First-principles data

V5Sn [Cmmm], (100) surface, 8.7 Å film
functional: GGA-PBEsol
theoretical bandgap: 0.0 eV

ordered Sn<sub>0.25</sub>Si<sub>0.75</sub>Se<sub>2</sub> [C2]
functional: GGA-PBEsol
static k value: 10

(110) CaHf<sub>4</sub>Zn<sub>5</sub> surface [P4/mmm], 7.0-Å-thick slab
functional: HSE
theoretical bandgap: 0.0 eV

Sr2Ni2SnGe3 [Cm]
functional: HSE
DOS within ~0.4 eV of E<sub>F</sub>: 0.370 states/eV per atom

ordered Sn<sub>0.3</sub>Si<sub>0.7</sub> [Imm2], neutral V<sub>Si</sub> center (site 1 of 7), 30 atoms/cell
functional: r²SCAN
DOS within ~0.4 eV of E<sub>F</sub>: 0.193 states/eV per atom

Mg<sub>3</sub>Ni<sub>2</sub>In<sub>2</sub> [R-3m], neutral V<sub>In</sub> center, 28 atoms/cell
functional: AM05
DOS within ~0.4 eV of E<sub>F</sub>: 0.415 states/eV per atom

(101) Hf<sub>3</sub>Ru<sub>2</sub>Ir surface [P4/mmm], 9.2-Å-thick slab
functional: r²SCAN
average nearest-neighbor distance: 2.657 angstrom
height difference between the highest and lowest nuclei in the film: 7.932 angstrom
minimum atomic pair distance r<sub>min</sub>: 2.567 angstrom

NaH<sub>3</sub>N<sub>2</sub>C<sub>2</sub>O<sub>3</sub> [P2<sub>1</sub>/m], P<sub>O</sub> center (site 1 of 3), 1 out of 12
functional: DFT-LDA
total spin magnetic moment of the cell: 1 Bohr magnetons
maximum site-projected spin moment: 0.941 Bohr magnetons

(100) TiSi<sub>2</sub>C<sub>3</sub> surface [Imm2], 9.4-Å-thick slab
functional: BLYP
electron affinity: 3.3 eV

chalcopyrite zinc tin arsenide, Si<sub>Zn</sub> center, 1 out of 10
functional: r²SCAN
a-axis length: 5.882 angstrom
lattice parameter c: 11.83 angstrom
average distance from the dopant site to its 4 nearest neighbors: 2.405 angstrom
lattice volume change on a per-atom basis: 1.243 %

Hg<sub>5</sub>ZnS<sub>3</sub>Se<sub>3</sub> [P3m1]
functional: r²SCAN
a-axis length: 4.208 angstrom
lattice parameter c: 20.83 angstrom

Ba<sub>5</sub>RhAu<sub>2</sub> [Pbam]
functional: TM
DOS within ~0.4 eV of E<sub>F</sub>: 0.715 states/eV per atom

ZrTaAlC [P6<sub>3</sub>mc], O<sub>C</sub> center, 25% O doping
functional: r²SCAN
DOS within ~0.4 eV of E<sub>F</sub>: 0.306 states/eV per atom

La4AgGa [P4/mcc], neutral La vacancy, 24-atom cell
functional: GGA-PBEsol
DOS within ~0.4 eV of E<sub>F</sub>: 1.232 states/eV per atom

TiTa<sub>5</sub>Ge<sub>3</sub> [R3]
functional: GGA-PBEsol
remark: doubtful
lattice parameter c: 17.20 angstrom

ZrPd<sub>6</sub>Zn [P4/mmm], neutral V<sub>Zn</sub> center, 32 atoms/cell
functional: r²SCAN
DOS within ~0.4 eV of E<sub>F</sub>: 0.655 states/eV per atom

Ti<sub>3</sub>Mn<sub>2</sub> [P4/mmm], Ni<sub>Mn</sub> center (site 1 of 2), 1 out of 16
functional: GGA-PBEsol
DOS within ~0.4 eV of E<sub>F</sub>: 1.199 states/eV per atom
spin polarization ratio near the Fermi energy: -14.55 %
total spin magnetic moment of the cell: 4.042 Bohr magnetons
maximum site-projected spin moment: 0.716 Bohr magnetons

Hf2ZnC [P63/mmc], (10-10) surface, 11.2 Å film
functional: HSE
theoretical bandgap: 0.0 eV

(001) Ta<sub>2</sub>Mo<sub>2</sub>C<sub>3</sub> surface [C2/m], 10.4-Å-thick slab
functional: HSE
theoretical bandgap: 0.0 eV

Au2InSn3 [P-6m2]
functional: rMS-RPBEl
DOS within ~0.4 eV of E<sub>F</sub>: 0.444 states/eV per atom

CsPdBr<sub>3</sub> [C2/m]
functional: r²SCAN
heat of formation: -1.2 eV/atom

(010) RuAl<sub>2</sub> surface [Fddd], 8.0-Å-thick slab
functional: r²SCAN
average nearest-neighbor distance: 2.528 angstrom
height difference between the highest and lowest nuclei in the film: 7.027 angstrom
minimum atomic pair distance r<sub>min</sub>: 2.495 angstrom

Mn<sub>2</sub>Ga [I4/mmm]
functional: PBEsol+DMFT
largest long-lived d-shell local moment in the paramagnetic state: 0.558 Bohr magnetons
highest instantaneous on-site magnetic moment of the d electrons: 2.091 Bohr magnetons
quasiparticle mass enhancement 1/Z: 1.662

BaAuZn2Si [I4mm], (100) surface, 8.8 Å film
functional: GGA-PBEsol
theoretical bandgap: 0.0 eV

MgSn<sub>4</sub>Te<sub>5</sub> [C2/m], Pb<sub>Sn</sub> center (site 2 of 2), 1 out of 12
functional: GGA-PBEsol
a-axis length: 7.629 angstrom
unit-cell parameter b: 4.419 angstrom
lattice parameter c: 18.16 angstrom
average distance from the dopant site to its 6 nearest neighbors: 3.199 angstrom
lattice volume change on a per-atom basis: 0.580 %

ω-tungsten diboride
functional: HSE
DOS within ~0.4 eV of E<sub>F</sub>: 0.214 states/eV per atom

Ti<sub>5</sub>TaIr<sub>2</sub> [P-4m2]
functional: AM05
DOS within ~0.4 eV of E<sub>F</sub>: 1.183 states/eV per atom

Zr<sub>2</sub>TaGe<sub>2</sub> [P4/mbm]
functional: HSE
bulk modulus: 162 GPa

TiSn<sub>2</sub>S<sub>2</sub>Se<sub>4</sub> [C2/m], two-dimensional crystal, layer count 1
functional: HSE06+D3
cleavage energy: 0.2 J/m^2

In<sub>3</sub>Au<sub>4</sub>Sb<sub>3</sub>Bi<sub>2</sub> [Cm], Ge<sub>Bi</sub> center (next to 4 Au and 6 Sb), 1 out of 6
functional: GGA-PBEsol
a-axis length: 8.184 angstrom
unit-cell parameter b: 4.702 angstrom
lattice parameter c: 15.94 angstrom
average distance from the dopant site to its 10 nearest neighbors: 3.121 angstrom
lattice volume change on a per-atom basis: -1.470 %

Ga<sub>3</sub>Al<sub>3</sub>SbP<sub>2</sub>As<sub>3</sub> [Cm]
functional: B1WC
theoretical bandgap: 1.8 eV

Zr<sub>3</sub>Ti<sub>2</sub>NbSn<sub>2</sub>Pb [Amm2]
functional: HSE03+SOC
remark: doubtful: it includes the strain energy of another functional's geometry
excess enthalpy over a mechanical mixture of P-62m Zr<sub>3</sub>Ti<sub>3</sub>Sn<sub>2</sub>Pb and P-62m Zr<sub>3</sub>Nb<sub>3</sub>Sn<sub>2</sub>Pb: -22.14 meV atom⁻¹